one F atom replacing one O atom in amorphous Ga-Zn oxide (Ga:Zn atomic ratio 1:2), on a fourfold-coordinated O site with Zn neighbors at 1.95, 1.97, 2.00 and 2.02 Å in the defect-free host
functional: r2SCAN
remark: a learned potential made the glass; not checked against measurements; one site in one model; includes a lasting rearrangement of the glass
Fermi level, counted upwards from the conduction band minimum, at which the ion takes two electrons and parts into a neutral O vacancy and a distant ion (charge +1): 1.03 eV

splitting of SiI2CH3* into CH3* and SiI2* on the Mo5Si3(110) surface with silicon as the outermost layer
functional: rev-vdW-DF2
breaking C-Si bond distance at the TS: 2.20 Å
rigid-slab imaginary frequency at the first-order saddle point, given as a positive number: 272 cm^-1
net Bader charge on the adsorbate in the activated complex: -0.43 e
ZPE difference between transition state and initial state: -0.05 eV

Ga-Zn-O in the amorphous phase (Ga:Zn at. ratio 1:1), O atom (bonded to 2 Ga and 1 Zn at 1.81 to 1.95 Å), quenched structure 5, no defects
functional: r2SCAN
remark: such values missed their lab check; a learned potential made the glass
¹⁷O quadrupolar coupling constant C_Q: 4.76 MHz
quadrupole asymmetry parameter η: 0.52

(40-41) Co surface (P63/mmc, hexagonal), miscut from (10-10), no reconstruction, short first interlayer spacing on the terrace, lowest-energy step-edge termination (PBEsol), minimum coordination number 8 at Co
functional: RPBE on rescaled PBEsol geometries
remark: not checked against measurements
surface energy γ: 2.1 J/m2
experiment: Co (phase not stated): mean surface energy = 2.282 J/m² (high temperature, printed temperature unit doubtful)

SiH3SiH2SiH2 adsorbed on Si-terminated CoSi2(111) precovered with 2.7 Me-amd per nm², 1.49 nm² cell, Me-amd: N,N'-dimethylacetamidinate
functional: RPBE//rev-vdW-DF2
remark: the same calculation in rev-vdW-DF2 missed its lab check on clean surfaces; a pose with a barely broken bond is lower; an adsorbed state may be short-lived; the layer has a lower arrangement that the search missed; the clean surface was searched harder than the layer; the clean surface's cell may differ in width
weakening of adsorption relative to the clean surface (positive if weaker): 0.56 eV

monoclinic HfO2 (P21/c, monoclinic), W_i center, total magnetic moment 0 μB for q = 0 and 1 μB for q = -1
functional: DD-r2SCAN
remark: the spin is unsure; a lower electronic state was found; such values missed their lab check
vertical absorption energy for exciting an electron from the defect at charge -1 to the conduction band: 2.11 eV

Ru2Al3 (I4/mmm, tetragonal), Be_Al center, lowest-energy inequivalent site
functional: r2SCAN
remark: not checked against measurements
Be impurity formation energy, referenced to bulk Be and bulk Al: 0.97 eV

α-quartz GeO2, Mg_Ge center, charge +2, spin 2, about C1 symmetry, nucleus: Ge with 4 O at 1.72 to 1.82 Å, 3.42 Å from the atom with the most spin
functional: DD-PBE0 on HSE06 geometries
remark: a lower, rearranged state exists; the ground state is unsure
germanium-73 quadrupole coupling constant (QCC): -43.8 MHz
Voronoi spin population of the atom: -0.011 electrons

TiSi (Pnma), dissolved Cu, rich limits set by the pure elements or spontaneous vacancies, ignoring other compounds
functional: optB86b-vdW on r2SCAN geometries
remark: the same calculation in r2SCAN missed its lab check
equilibrium activation energy Q for diffusion via Ti vacancies in the Ti-rich limit, measured from its lowest-energy site: 9.23 eV
Si-rich equilibrium activation enthalpy of diffusion via V_Ti, with its most stable site as the zero of energy: 4.59 eV

beta-Ga2O3 (C2/m), Be on Ga's site next to a vacancy of O, charge -1, at a 6-fold site of Ga and a 3-fold site of O, C1 but nearly Cs symmetry, local vibrational mode: the highest of 2
functional: PBEsol at r2SCAN's lattice
remark: its lab check passed, but had no case like this
harmonic vibrational frequency: 886 cm^-1

ordered In0.5Al0.5P (P-4m2, tetragonal), vanadium on the Al site
functional: r2SCAN with HSE06 band edges
remark: such peaks were too low in GaN; this method missed its lab check on levels
PL peak position for radiative hole capture by the -1 charge state: 1.51 eV

p(2×2) asymmetric-dimer reconstruction of clean Ge(100), C atom (bonded to 3 H and C; one of 3 alike) of intact adsorbed dicobalt hexacarbonyl tert-butylacetylene, adsorbate coverage of 0.78 per nm²
functional: r2SCAN+rVV10
remark: partly dissociated, with a bond stretched by over 18%
d(C–H): 1.09 Å
d_C-C: 1.53 Å
height along the surface normal, measured from the adsorbate-free slab's topmost heavy atom: 2.0 Å